| Compound | Symmetry | Case | Method | Result | lab value |
|---|---|---|---|---|---|
| ZrNb2ReS8 | P3m1, no. 156 | (0001) plane strained biaxially by +1.6% | rVV10 | lattice constant a 3.466 Å; lattice constant c 24.11 Å; density 4.766 g/cm³; mean distance to the nearest neighbour 2.521 Å; shortest distance from Re to its first shell of neighbours 2.461 Å; longest distance from Re to its first shell of neighbours 2.462 Å | - |
| RuTe2 | Pa-3 | - | DFT-r2SCAN | lattice constant a 6.440 Å; density 8.861 g/cm³; mean distance to the nearest neighbour 2.667 Å; shortest distance from Te to its first shell of neighbours 2.667 Å; longest distance from Te to its first shell of neighbours 2.826 Å | a = 6.37 Å (C2 (pyrite type), diffraction), density 9.066 g/cm³ (pyrite) |
| tellurium | R-3, no. 148 | at 1 GPa | DFT-HSE06 | lattice constant a 12.22 Å; lattice constant c 4.805 Å; density 6.133 g/cm³; mean distance to the nearest neighbour 2.799 Å; shortest distance from Te to its first shell of neighbours 2.799 Å; longest distance from Te to its first shell of neighbours 3.507 Å | Te (hexagonal-rhombohedral, metallic, P3121) at ambient pressure: density 6.24 g/cm³ |
| KAg3ZrSe4 | P-43m, no. 215 | - | DFT-r2SCAN | lattice constant a 6.488 Å; density 4.680 g/cm³; mean distance to the nearest neighbour 2.660 Å | - |